First-principles data

[PW6B95-D3(BJ)//ωB97X-D3(BJ)] reaction of SiF4 with SiH2Cl2 to form SiHCl2SiF3 and HF in the gas phase (remark: not checked against measurements): Δ‡H at 298 K (singlet PES, referenced to separated reactants) = 296.1 kJ/mol
[BEEF-vdW on rescaled rev-vdW-DF2 geometries] atomic H on the Al-terminated θ-CuAl2(001) surface, 1.4 H/nm², most stable site (remark: the same calculation in rev-vdW-DF2 missed its lab check on pure metals): adsorption energy of H relative to ½ H2(g) (negative = exothermic) = -0.01 eV
[RPBE on rescaled r2SCAN geometries] Pd2Si (P-62m), Cl trapped at a vacancy of Pd, the lowest of the inequivalent Pd sites, Cl next to 6 Pd and 5 Si, host Si displaced off the lattice sites (remark: not checked against measurements): vacancy trapping energy of interstitial chlorine neglecting zero-point energy (positive when trapping is favorable) = 1.24 eV, energy released when the vacancy captures an interstitial Cl atom (positive if exothermic, with r²SCAN zero-point correction) = 1.24 eV
[r²SCAN] Al7BN8 (Cm), Er on Al's site, an ordered alloy, on the 4b site with 4 N neighbours at a mean 1.90 Å (remark: this charge state isn't settled): QTAIM charge of the Er atom with the defect in the +3 charge state = 1.97 e, QTAIM charge of the Er atom with the defect in the -2 charge state = 1.69 e
[r2SCAN with HSE06 band edges] ordered Mg0.125Zn0.875Se (#216), Ta_Zn defect, at the 4b lattice site of an ordered alloy, with 4 selenium neighbours averaging 2.47 Å from the site, grown to favour this defect most, with tantalum at a chemical potential of -0.07 eV and zinc at -0.24 eV, taking the pure elements as zero (remark: not checked against measurements): E_form at the VBM (q = +2) = -0.21 eV, E_form at the VBM (q = +1) = 0.72 eV, formation energy for EF in the middle of the band gap = 1.97 eV
[HSE06-D3(BJ)//r2SCAN+rVV10 with a CCSD(T) cluster correction] β-Si3N4(0001) with a mixed termination of 6.0 NH2 nm⁻² and 6.0 NH nm⁻², etch step (*N)2(*NH)Ti(NH2) + HF(g) + H2O(g) → (*N)2(*NH)TiF + H2O(g) + NH3(g) (HF replacing NH2, with H2O as the proton's relay; Ti in place of the reacting Si atom), 1.50 nm² slab model (remark: r2SCAN+rVV10 missed its lab check on barriers; a higher saddle may lie on the way; a proton is already shared or passed in the adsorbed state): barrier height ΔE‡ above the adsorbed pre-reaction complex = 0.55 eV
[r2SCAN+rVV10] α-cristobalite SiO2(101) surface with 4.9 single silanols/nm², etch step (*O)2GeF2 + HF(g) + H2O(g) → (*O)GeF3 + *OH + H2O(g) (HF breaking the Ge-O back bond, with H2O as the proton's relay; once the site has reacted with 1 HF; Ge in place of the reacting Si atom), 1.63 nm² slab model (remark: not checked against measurements; other bonds change too): net energy change from separated reactants to separated products at the best site located = -0.38 eV
[r2SCAN+rVV10] polar orthorhombic (Pca21) Hf0.75Zr0.25O2 with Ti on 3.12% of the cation sites, stress-free, one quasi-random Hf23Zr8TiO64 cell, single domain, axis 1 the long one and 3 along the polarization as counted from fluorite (remark: not checked against measurements): stiffness tensor element c11 = 386 GPa, stiffness tensor element c22 = 407 GPa, stiffness tensor element c33 = 395 GPa, stiffness tensor element c23 = 129 GPa, stiffness tensor element c13 = 109 GPa, stiffness tensor element c12 = 147 GPa
[r²SCAN] C diffusion along the Σ11 (113)[1-10] symmetric tilt grain boundary in fcc Ir (remark: this method missed its lab check): Arrhenius activation energy for diffusion along [1-10], including any point-defect formation term = 0.98 eV, Arrhenius activation energy for diffusion along [33-2], including any point-defect formation term = 1.10 eV, change in diffusion activation energy from bulk to boundary (direction of lowest activation energy) = -0.57 eV, difference between grain-boundary and bulk activation energies plus segregation energy (lowest-barrier direction) = -1.12 eV
[HISS] vacant oxygen site near the boundary between the Al2O3 overlayer and indium-terminated InP(001), 4.6 Å into the amorphous Al2O3 from interface 1, the upper cation-terminated (001) face of InP against Al2O3, at a site bonded to 3 Al (remark: one site in one model; one charge is only metastable; a charge may be bound only by the small cell; the same calculation in HSE06 missed its lab check): ε(+1/0) − E_VBM, InP = 3.07 eV
[B3LYP-D4/C-PCM] third transition state for Zr–O bond cleavage in Zr(OH)3-OZr(OH)3 (ZrO2 cluster model) by H3PO4 in water, no further explicit waters, etchant at 1 mol/L, a path on which the metal first binds the new group; at this point: H transfer: distance between the central Zr and the leaving O = 2.129 Å, abs(ν_imag) = 456 cm^-1
[HSE06] rhombohedral YOF, Sc_Y defect (remark: a charge may not be stable; the carriers may be the host's own): luminescence band width at room temperature for capture of a hole by the defect with charge -1 = 0.72 eV